Computed values

When near-interface N_O plus F in an a-SiO<sub>2</sub>/a-InGaZnO<sub>4</sub> stack (3.0 Å from interface 1 on the amorphous InGaZnO<sub>4</sub> side) is calculated with HSE06 (remark: one site in one model; one charge is only metastable; the glass itself may hold the carrier; includes a wider rearrangement of the stack; its depth differs with its charge; this method missed its lab check), the thermodynamic charge-state transition energy (0/-1) measured from the valence band top of amorphous InGaZnO<sub>4</sub> is 2.91 eV.